Formula & Symmetry & System & Method & Remark & Result \\
\hline
Cs4BiPO5 & Cm & - & PBEsol & doubtful & harmonic mean of the directional hole effective masses 2.936 mₑ \\
Au$_2$AlBSe$_4$ & I-4, no. 82 & - & r²SCAN+D3(BJ) & doubtful & harmonic mean of the directional hole effective masses 0.709 mₑ \\
C$_8$H$_9$NOS & P-1, no. 2 & at 1.5 gigapascals & GAM & - & harmonic mean of the directional hole effective masses 2.567 mₑ \\
KAlSe$_2$ & I4/mcm, no. 140 & (001) in-plane biaxial strain of -2.4% & revTPSS & - & harmonic mean of the directional hole effective masses 0.774 mₑ; median optical transition energy E$_{med}$ 6.137 eV; energy relative to the unstrained structure 5.469 meV/atom; half-trace of the in-plane stress tensor (compression negative) -1.458 GPa \\
CuSbSeTe & R-3m, no. 166 & - & mTASK & doubtful & harmonic mean of the directional hole effective masses 0.497 mₑ \\
BaBiCuS$_2$Se & Cmcm, no. 63 & - & BLYP & - & harmonic mean of the directional hole effective masses 1.188 mₑ \\
C$_5$H$_4$N$_2$O$_3$Se$_2$ & P-1, no. 2 & - & mTASK & doubtful & harmonic mean of the directional hole effective masses 3.058 mₑ \\
Li$_3$CrO$_3$H$_3$ & R3, no. 146 & - & r²SCAN & doubtful & harmonic mean of the directional hole effective masses 3.191 mₑ \\